Simulation summary

the formation of Co(PF₃)₄* and H* from CoH(PF₃)₄* on the Co/Si-terminated CoSi(100) slab with P preadsorbed at an areal density of 5.1 nm⁻² (1.56 nm² cell) was studied in r2SCAN+rVV10//rev-vdW-DF2 (remark: the same calculation in rev-vdW-DF2 missed its lab check on clean surfaces' barriers; the slab's lower magnetic state isn't used), where its Ea from the adsorbed reactant equals 1.08 eV and its apparent activation energy relative to the gas-phase reactant equals 0.47 eV.

Iron diffusing by the vacancy mechanism in hexagonal VN (vanadium nitride) (P-6m2) (on N's site, paired with a vacancy of N) was studied in RPBE on r2SCAN geometries (remark: the same calculation in r2SCAN missed its lab check; an upper bound), where its activation energy for diffusion with a frozen-in vacancy concentration equals 1.77 eV.

Within GGA-PBEsol, the band of the In-Cl stretch of Cl bonded to In (one mode per cell) at the reacting site after the step HfCl4 → HfCl3* + Cl* on bare (110) surface of InAs (1.6 nm² cell) (remark: not checked against measurements; the product may have lower forms) is found to have an IIR per cell (E ⊥ surface) of 5.5 km/mol.

gaseous PtF(acac) (name: (acetylacetonato)fluoroplatinum) was studied in ωB97M-V without VV10//ωB97X-D3(BJ) (remark: not checked against measurements), where its mean static electronic polarizability volume α′ equals 15.7 Å³.

Within r2SCAN meta-GGA, a complex of a phosphorus-for-germanium substitution and a nitrogen-for-oxygen substitution in hexagonal germanium dioxide (charge 0) is found to have a QTAIM charge of a single Ge atom 3.4 Å away from the defect centre of 2.53 e, a QTAIM charge of a single O atom 3.5 Å away from the defect centre of -1.26 e, a QTAIM charge of a single Ge atom 3.6 Å away from the defect centre of 2.54 e, an average Bader charge of 2 O atoms 3.6 Å from the defect center of -1.27 e and a QTAIM charge of a single O atom 3.7 Å away from the defect centre of -1.26 e.

An In atom (with a share of the trapped electrons; neighbours O at 2.09, 2.14 and 2.19 Å; nearest metal Ga at 3.04 Å; 4.76 Å from the defect) at an O vacancy holding one H (charge -1; as H on metal; the missing O was bonded to 1 In and 2 Zn; nearest metals Zn at 1.8 Å, Zn at 2.0 Å, In at 2.1 Å, In at 3.3 Å and Ga at 3.4 Å) in amorphous In-Ga-Zn oxide (In:Ga:Zn = 3:1:2) was studied in HSE06 on r2SCAN geometries (remark: such values missed their lab check, which had only other elements; a learned potential made the glass; it may ionize in a larger cell; metals trap two of the electrons, and in HSE06 such forms are almost never as stable as charge +1), where its quadrupole coupling constant C_Q of ¹¹⁵In equals -293 MHz and its asymmetry parameter of the nuclear quadrupole interaction equals 0.55.

Within r2SCAN+rVV10, the band of the O-H stretch of OH bonded to three Mo (one mode per cell) at the reacting site after the step H2O → OH* + H* (H2O dissociates at a bond to H) on (2×1)-O on Mo(110), 0.5 ML, threefold hollow adsorption (1.1 nm² cell) (remark: not checked against measurements; the product may have lower forms) is found to have an IIR per cell (E ⊥ surface) of 42 km/mol.

Mn on Al's site in wurtzite AlN (P63mc) (net spin 3 μB at charge +1 and 4 μB at charge 0) was studied in DD-r2SCAN, where its ΔQ (+1/0) equals 1.00 amu^½ Å and its largest atomic displacement between the +1 and 0 charge states equals 0.13 angstrom.

Within r2SCAN meta-GGA, a fluorine interstitial in tetragonal WSi₂ (tungsten disilicide) (I4/mmm) (most stable site, F next to 1 Si and 1 W) is found to have an energy quantum of the softest of the three localised fluorine vibrations with the host held fixed of 20 meV, a ħω_2 of F in the frozen host (ω1 ≤ ω2 ≤ ω3) of 20 meV and a highest F vibrational frequency ħω in the rigid-lattice approximation of 110 meV.

non-polar orthorhombic (Pbcn) HfO2 with N on 3.12% of the anion sites and compensating vacancies on 1.56% of the O sites (clamped to the polar phase's (111) plane at +2% biaxial strain, in its own lowest orientation, Hf32O61N2 cell) was studied in r2SCAN+rVV10, where its average volume per cation equals 35.70 Å³ and its σ∥ (mean in-plane stress, tensile positive) equals 2.7 GPa.

Within RPBE//r2SCAN+rVV10, the reaction Ag* + CO(g) → Ag(CO)* at a top Ag atom (originally bonded to 4 Cl) on (100) AgCl (1.81 nm² cell) (remark: not checked against measurements; the whole slab distorted, so it may not be the real surface) is found to have a ΔE_uptake of the ligand of -0.07 eV.

Within CCSD(T)//ωB97X-D3(BJ), gaseous YCl2(OtBu) (name: (tert-butoxo)dichloroyttrium) (remark: not checked against measurements) is found to have a first vertical ionization energy of 10.31 eV, an adiabatic ionization energy of 9.50 eV, a vertical electron affinity of 0.95 eV, an adiabatic electron affinity of 1.14 eV and a vertical electron detachment energy of the anion of 1.36 eV.